| compound | space group | system | method | remark | result |
|---|---|---|---|---|---|
| vitreous Al3O3N | - | reaction Al-O + H2 → Al-H + H-O of one molecule with one Al-O bond, cleavage of one typical 1.79 Å bond between the attacked Al (bonded to 2 O, 2 N) and O (bonded to 3 Al, at 119° and 139° to the cleaved bond) | transition-state theory on r2SCAN+rVV10 | not checked against measurements; a learned potential made the glass; other bonds change too; the search is unsure in glasses with a metal; includes the molecule's move from another atom, where it may react more easily; rough, as the saddle's unstable mode wasn't resolved; the attacked bond doesn't fully break; no tunnelling or back reaction | base-10 logarithm of the unimolecular rate constant in s⁻¹ for reaction of the pre-reactive complex at 400 °C 0.9; base-10 logarithm of the unimolecular rate constant in s⁻¹ for reaction of the pre-reactive complex at 900 °C 6.0 |
| titanium disilicide | Cmcm, No. 63 | Ar bound to the Si vacancy, most favorable of the nonequivalent Si sites, Ar surrounded by 4 Ti and 8 Si atoms | DFT (r2SCAN) | - | shortest Ar-Ti interatomic distance 2.56 angstrom; shortest Ar-Si interatomic distance 2.73 angstrom; Ar–vacancy distance (vacancy on the nearest ideal Si site) 0.28 angstrom |
| hafnium carbide | Fm-3m, No. 225 | vacancy-mediated migration of tin, C-substitutional, in a pair with V_C, rich limits at Δμ_i = 0 or zero vacancy formation energy, whichever is reached first, without other compounds | optB86b-vdW on r2SCAN geometries | the same calculation in r2SCAN missed its lab check; diffusion in real samples may be far faster | diffusion activation energy at the equilibrium vacancy concentration under Hf-rich conditions 3.38 eV; diffusion activation energy at the equilibrium vacancy concentration under C-rich conditions 4.80 eV |
| amorphous Ga-Zn oxide (Ga:Zn = 5:1) | - | Ga atom (neighbours O at 1.79, 1.84, 1.86 and 1.90 Å; nearest metal Ga at 3.00 Å; 4.54 Å from the defect) at an O vacancy holding one H (charge 0; as H on metal; the missing O was bonded to 2 Ga and 1 Zn; nearest metals Ga at 1.6 Å, Ga at 1.9 Å, Zn at 2.3 Å, Ga at 3.0 Å and Ga at 3.3 Å) | HSE06 on r2SCAN geometries | not checked against measurements; a learned potential made the glass; this method's Ga and In couplings were 30 to 70% too small in two measured radicals; the isotropic part lacks core polarization; this form is never the stable one in HSE06 | Ga-69 isotropic HFCC 71.3 MHz; ⁶⁹Ga principal hyperfine coupling (smallest in magnitude) 68.4 MHz; ⁶⁹Ga HFC tensor principal value of intermediate magnitude 68.6 MHz; principal ⁶⁹Ga hyperfine coupling constant of largest magnitude 76.9 MHz |
| gallium antimonide | F-43m, No. 216 | S_Sb at the Sb core of the 90° Shockley partial dislocation, Burgers vector 1/6⟨112⟩, line along ⟨110⟩, glide plane (111), core structure: glide set, with the double-period reconstruction, one defect per 17.3 Å of line | HSE06 on r2SCAN geometries | the same calculation in r2SCAN missed its lab check in Si; includes the potential of a charged line, which depends on the cell; an electronic state is unsure | E_b to the dislocation (E_b > 0 attractive), E_F at midgap, q_core = -1, q_bulk = +1 1.01 eV |
| gas-phase addition MoO2Br2 + SiH3N(CH3)2 → MoO(N(CH3)2)(SiH3O)Br2 | - | - | ωB97M-V//ωB97X-D3(BJ) | not checked against measurements | enthalpy of activation at 298 K (singlet pathway, from separated reactants) 15.8 kJ mol⁻¹ |
| amorphous indium gallium oxide with an atomic In:Ga ratio of 1:5 | - | Ga atom (bonded to 4 O at 1.80 to 1.88 Å) (the lower in coupling of 2 such), quenched structure 3, no defects | HSE06 on r2SCAN geometries | such values missed their lab check; a learned potential made the glass | quadrupole interaction constant C_Q of the ⁷¹Ga nucleus -13.8 MHz |
| diamond (carbon) | - | N_C-B_C, -1 charge state, S = 1/2, symmetry close to Cs | hybrid DFT (HSE06) | - | spin population summed over all B atoms 0.00 electrons; spin population summed over all C atoms 0.79 electrons; spin population summed over all N atoms 0.21 electrons |
| B/P co-doped amorphous silica (3 B and 2 P per 14 Si, Si28B6P4O75 supercell) | - | reaction B-O + HBr → B-Br + H-O of one molecule with one B-O bond, at one 1.37 Å bond chosen for a low-energy saddle point, where the B under attack has 3 O neighbours and the leaving O has 1 B and 1 Si, its other bond lying at 118° to this one | r2SCAN on r2SCAN+rVV10 geometries | the same calculation in r2SCAN+rVV10 missed its lab check on reaction energies; the glass is a bond-switching model; the attacked bond doesn't fully break | reaction energy ΔE referenced to the isolated molecule and the bare glass, negative if favorable 0.75 eV |
| antipolar o-HfO2 (100) film (Pbca, freestanding, 6 cation layers thick) | - | indexed in a 10.0 × 5.2 × 5.0 Å basis, double-sided NH3 adsorption, 2 per side per 26 Å² cell | one-shot HSE06 on r2SCAN+rVV10 orbitals and geometries | not checked against measurements; the bare film is only metastable | adsorption energy per NH3 relative to the bare film (negative if favorable) -1.075 eV |
| SiH3 adsorbed on Si-terminated CoSi2(111) precovered with 3.4 ethylcyclopentadienyl (EtCp) per nm² | - | slab cell with a surface area of 1.49 nm² | r2SCAN+rVV10//rev-vdW-DF2 | the same calculation in rev-vdW-DF2 missed its lab check on clean surfaces; the surface itself rearranges; the layer has a lower arrangement that the search missed | formation energy referenced to gas-phase SiH4 and H2 -0.44 eV |
| hafnium silicate | I41/amd, No. 141 | H_i-La_Hf, charge -1, spin 1/2, about C1 symmetry, nucleus: O with 1 Si at 1.64 Å and 2 Hf at 2.12 to 2.20 Å, 2.14 Å from the atom with the most spin | r2SCAN on HSE06 geometries | this charge is never the stable one; in a test radical the isotropic part was over 25% off the all-electron value | ¹⁷O isotropic hyperfine coupling constant -28.0 MHz; anisotropic ¹⁷O hyperfine coupling constant b (A∥ = a + 2b) -8.37 MHz |
| amorphous 2:1:2 indium-gallium-zinc oxide | - | O atom (bonded to 1 In and 3 Zn; 3.85 Å from the defect) at interstitial H (charge -1; as a hydroxyl; nearest metals Zn at 2.5 Å, In at 2.8 Å, In at 3.0 Å, In at 3.1 Å and Zn at 3.2 Å) | LAK on r2SCAN geometries | such values missed their lab check; a learned potential made the glass; metals trap two of the electrons, and in HSE06 such forms are almost never as stable as charge +1 | ¹⁷O quadrupolar coupling constant C_Q 2.99 MHz |
| reactant complex (RC) for the insertion reaction NbCl5 + SiHCl → Nb(SiHCl2)Cl4 in the gas phase | - | total electron spin 0 | ωB97X-D3(BJ) | - | ΔS with respect to the free reactants at 298 K and 1 bar -161.6 J/(mol K); bond length d_Nb–H of the additional bond between the two reacting species 1.88 angstrom; MBO(Nb–H) for the additional bond between reactants 1 and 2 0.50; net Hirshfeld charge on the first reactant moiety 0.06 e |
| amorphous In-Zn oxide (In:Zn = 1:2) | - | In atom (bonded to 6 O at 2.09 to 2.41 Å), defect-free, quenched sample 4 | HSE06 on r2SCAN geometries | such values missed their lab check, which had only other elements; a learned potential made the glass | ¹¹⁵In C_Q 348 MHz |
| gaseous MeC≡CMe | - | name: 2-butyne | binary-encounter-Bethe (BEB) theory on G0W0 levels//ωB97X-D3(BJ) | not checked against measurements | rate coefficient for ionization by electron impact (Maxwell–Boltzmann distribution, k_BT_e = 2 eV) 2.8e-16 m³/s; rate coefficient for ionization by electron impact (Maxwell–Boltzmann distribution, k_BT_e = 3 eV) 2.2e-15 m³/s; rate coefficient for ionization by electron impact (Maxwell–Boltzmann distribution, k_BT_e = 5 eV) 1.4e-14 m³/s; rate coefficient for ionization by electron impact (Maxwell–Boltzmann distribution, k_BT_e = 10 eV) 7.2e-14 m³/s |